DFT results

With DFT (PBE), we obtain for WNb2 intermetallic (space group P-3m1, trigonal) (biaxially strained by +1% in the (0001) plane ({111} in cubic notation)) an electronic density of states near the Fermi level (within about 0.4 eV) of 0.919 states/eV per atom.
With hybrid DFT (HSE06), we obtain for a neutral Sc-on-Y antisite defect (ScY) (site 2 of 2) in ordered YSc0.5In0.5N2 (space group R3m, rhombohedral) (32-site supercell) a calculated widest DOS gap near the Fermi level E_F of 1.827 eV and a calculated energy separation between the highest filled and lowest empty states of 1.827 eV.
With PET-MAD-S 1.6+D3(BJ) (machine-learned potential), we obtain for Cd on the Ga site (CdGa) in GaAl2P3 (gallium aluminum phosphide) (space group P3m1, trigonal) (1 in every 4 substituted) a ΔE_sub of 1.46 eV.
Calculations on a neutral N-site vacancy (VN) in AlBNP (space group P3m1, trigonal) ((0001) biaxial strain ε = -1% (indexed on the ordered crystal's axes), 36 atoms per cell) with PBE+D3 (remark: doubtful: the moment doesn't fit the electron count, so bands are partly filled on this k-mesh) yield a M_tot per cell of 0.517 Bohr magnetons and a largest local spin magnetic moment μ_spin of 0.169 Bohr magnetons.
With DFT-LDA, we obtain for Zr4Nb2SiCN4 (space group Cm) a calculated electronic band gap of 0.00 eV.
With DFT (PBE), we obtain for a substitutional P impurity (PSi) in diamond cubic silicon (1 in every 32 substituted) a ΔE_sub of 0.24 eV.
With DFT (PBE), we obtain for the (100) surface of Ag2Na2OTe (space group Cmm2) (12.2 Å film) a CBM depth below vacuum of 3.12 eV.
With WC, we obtain for ordered Hf0.75Zr0.25N (space group Pm-3m, cubic) an electronic density of states near the Fermi level (within about 0.4 eV) of 0.291 states/eV per atom.
Calculations on a (11-20) slab of MgLu intermetallic (approximately 10 Å thick, with Y on the outermost Lu sites) with DFT (PBE) yield a workfunction of 3.11 eV.
With vdW-DF-C09, we obtain for the neutral vacancy (VC) (site 2 of 2) in graphite (carbon) (space group P6_3/mmc, hexagonal) (48-site supercell) (remark: doubtful) a M_tot per cell of 0.231 Bohr magnetons and a largest local spin magnetic moment μ_spin of 0.080 Bohr magnetons.
With DFT (PBEsol), we obtain for the (11-20) face of ZnSiAsBi (space group R3m, rhombohedral) (6.2 Å thick film) a workfunction of 4.75 eV.
Calculations on the (11-20) face of wurtzite aluminum nitride (7.8 Å thick film) with CHGNet 0.3.0 (machine-learned potential) yield a surface energy per unit area of 1.68 J/m².